Hg2BeTe3 [Cc], temperature: 300 | r2SCAN meta-GGA | lattice thermal conductivity along c at 300 K by the Boltzmann equation in r2SCAN: 0.80 W/(m K)
B2 ZnZr(211) slab | r2SCAN meta-GGA | surface energy: 1.90 J/m2
Sc2BiO [P4/nmm] | r2SCAN meta-GGA | plasma energy in r2SCAN: 3.25 eV | resistivity at 300 K of a square wire 8 nm wide in r2SCAN: 43.1 μΩ cm | phonon-limited resistivity at 77 K by Ziman's formula: 5.63 μΩ cm | Drude lifetime of the electrons at 300 K in r2SCAN: 11.0 fs | rise of the phonon-limited resistivity with temperature at 300 K in r2SCAN: 0.384 % per K | ratio of the highest to the lowest resistivity by direction in r2SCAN: 18.04
Cu2Y3 [P4/mbm, #127] | r2SCAN+rVV10 | bulk modulus: 65 GPa
Ta4N5 [I4/m, #87] | the Boltzmann equation for a metal (on r2SCAN's electron-phonon coupling, with PBEsol's spin-orbit correction) | mean free path of electrons at 300 K: 3.0 nm | phonon-limited resistivity at 300 K: 80.07 μΩ cm | resistivity at 300 K of a square wire 8 nm wide in r2SCAN, with any correction for spin-orbit coupling: 54.4 μΩ cm | Drude lifetime of the electrons at 300 K in r2SCAN, with any correction for spin-orbit coupling: 2.2 fs | ratio of the highest to the lowest resistivity by direction in r2SCAN, with any correction for spin-orbit coupling: 2.43 | phonon-limited resistivity at 300 K along the best direction in r2SCAN, with any correction for spin-orbit coupling: 48.69 μΩ cm
SnHf2P(10-12) slab [P63/mmc, #194] | r2SCAN meta-GGA | surface energy: 1.40 J/m2
hexagonal FeBaO3 | r2SCAN meta-GGA | formation energy: -2.24 eV/atom
cadmium silicon phosphide (CdSiP2) [I-42d, #122], temperature: 600, carriers: holes, doping: 19 | r2SCAN meta-GGA | ratio of the best axis's peak power factor with holes at 600 K by AMSET to the worst axis's at that doping: 1.3 | peak figure of merit with holes at 600 K for an assumed lattice: 0.85 | holes' deformation potential: 1.0 eV | electronic permittivity, as AMSET was given it: 9.6
Ca3Ga2Ge3O12 garnet | r2SCAN meta-GGA | shear modulus: 81 GPa | Young's modulus: 206 GPa; vs experimental value: shear modulus 71 GPa (garnet, single crystal, average from measured elastic constants, Brillouin scattering), Young's modulus 186 GPa (garnet, single crystal, average from measured elastic constants, Brillouin scattering)
Nb2CuAl3 [R-3m], (02-21) surface | r2SCAN+rVV10 | work function: 4.40 eV
dibarium nitride (Ba2N) [R-3m, #166] | r2SCAN meta-GGA | density: 4.49 g/cm³ | energy above competing phases: -17 meV/atom | cohesive energy: 3.54 eV/atom | states at Fermi level: 0.59 per eV per atom
Ni4Hf3Ge4 [Immm, #71] | r2SCAN meta-GGA | least Grüneisen parameter of a zone-centre line above 50 cm⁻¹: 1.56 | highest zone-centre line's Grüneisen parameter: 1.91 | highest zone-centre line's slope with pressure: 3.23 cm⁻¹ per GPa | highest vibration at Γ, without the longitudinal shift: 291 cm⁻¹ | highest Raman-active line's slope with pressure: 3.23 cm⁻¹ per GPa | bulk modulus under hydrostatic pressure: 173 GPa
MnCuCl3(001) slab [C2/m, #12] | r2SCAN+U+rVV10 | ionization energy: 5.87 eV
VTi2C3 [Immm, #71] | phonons alone in r2SCAN, at 300 K | mean free path of electrons at 300 K: 4.6 nm | phonon-limited resistivity at 300 K: 27.40 μΩ cm
Ni5CaSi2 [Immm, #71] | linear response in r2SCAN | electron-phonon coupling λ: 0.28
Hf3GaN2 [P63/mmc, #194] | the Boltzmann equation for a metal (r2SCAN, scaled by Ziman's formula, with PBEsol's spin-orbit correction) | phonon-limited resistivity at 77 K by Ziman's formula in r2SCAN, with any correction for spin-orbit coupling: 8.55 μΩ cm
Ti2NiO5(110) slab [Cmcm, #63] | r2SCAN meta-GGA | ionization energy: 6.17 eV
ordered CdTe0.75Se0.25 [Pmm2, #25] | derived from AMSET without the carriers' screening of phonons (r2SCAN's bands fitted to HSE06's, with spin-orbit coupling), and from the phonons' Boltzmann equation (r2SCAN+rVV10) | peak figure of merit with electrons at 300 K for the calculated lattice: 0.024
SrSe3 [Aea2, #41] | Kwant, on bands from HSE06 with spin-orbit coupling | peak forward tunnelling current: 1.78 log₁₀ of A/cm² | tunnelling resistance at zero bias: -3.4 log₁₀ of Ω cm² | tunnelling current at a reverse bias of 0.3 V: 4 log₁₀ of A/cm²
Cu3AsSe4 [I-42m], temperature: 300, grain: 20, mass of: As, mass: 27.0 | Boltzmann equation in r2SCAN, with As's mass set to 27 (remark: without scattering by electrons) | mean lattice thermal conductivity at 300 K by the Boltzmann equation in r2SCAN, with one element's mass changed: 4.45 W/(m K) | lattice thermal conductivity in its best direction at 300 K by the Boltzmann equation in r2SCAN, with one element's mass changed: 4.79 W/(m K) | lattice thermal conductivity in its worst direction at 300 K by the Boltzmann equation in r2SCAN, with one element's mass changed: 3.76 W/(m K) | ratio of the best direction's lattice thermal conductivity to the worst's at 300 K by the Boltzmann equation in r2SCAN, with one element's mass changed: 1.27 | mean lattice thermal conductivity with one isotope of each element at 300 K by the Boltzmann equation in r2SCAN, with one element's mass changed: 4.49 W/(m K) | lattice thermal conductivity along a at 300 K by the Boltzmann equation in r2SCAN, with one element's mass changed: 4.79 W/(m K)
AuY5Te4 [I4/m, #87] | r2SCAN+rVV10 (remark: without scattering by electrons; metallic, and in good metals electrons carry most of the heat; the lattice part leaves out scattering by electrons, so may be too high) | lattice thermal conductivity along a at 300 K by the Boltzmann equation in r2SCAN: 7.86 W/(m K) | lattice thermal conductivity along b at 300 K by the Boltzmann equation in r2SCAN: 7.86 W/(m K) | lattice thermal conductivity along c at 300 K by the Boltzmann equation in r2SCAN: 13.67 W/(m K) | mean lattice thermal conductivity with one isotope of each element at 300 K by the Boltzmann equation in r2SCAN: 9.96 W/(m K) | lattice thermal conductivity in its best direction at 300 K by the Boltzmann equation in r2SCAN: 13.67 W/(m K)
ordered Mg0.2Hg0.8Se [I-4, #82] | HSE06 hybrid DFT | theoretical least direct gap: 0.59 eV
CuSr2Si3(110) slab [Fmmm, #69] | r2SCAN meta-GGA | work function: 3.16 eV
ZrMnO3 [R3c, #161] | r2SCAN+U | theoretical least direct gap: 3.65 eV